| crystal | symmetry | functional | resistivity at 300 K [μΩ cm] |
|---|---|---|---|
| Mg5Cu | P-62m | DFT (PBEsol) | 6.3 |